Calculated properties

The reaction O-InMe2* + H2O → O-InMe(OH)* + CH4 (co-reactant's ligand exchange; following O-H* + InMe3 → O-InMe2* + CH4; the grafted In is bonded to one O and one OH of the surface) on α-cristobalite SiO2(101) with single silanols (one OH per surface Si) at 4.9 per nm² (1.63 nm² supercell) was studied in transition-state theory on rev-vdW-DF2//r2SCAN+rVV10 (remark: r2SCAN+rVV10 missed its lab check on barriers), where its log10 of the rate constant of crossing the barrier in s⁻¹ (from the adsorbed state, 300 °C) equals 4.3 and its log10 of the rate constant of crossing the barrier in s⁻¹ (from the adsorbed state, 400 °C) equals 5.7.
Within transition-state theory on RPBE//r2SCAN+rVV10, the reaction Cl* + H* → HCl(g) (recombinative desorption) at the two atoms of one dimer (Ge-Cl and Ge-H) on otherwise H-covered Si(001)-2×1, with its top two layers of Ge (2.36 nm² cell) (remark: r2SCAN+rVV10 missed its lab check on barriers; the products lie above the transition state) is found to have a log10 of the rate constant of crossing the barrier in s⁻¹ (400 °C) of 1.9, a log10 of the rate constant of crossing the barrier in s⁻¹ (600 °C) of 4.5, a log10 of the rate constant of crossing the barrier in s⁻¹ (800 °C) of 6.2 and a log10 of the rate constant of crossing the barrier in s⁻¹ (1000 °C) of 7.3.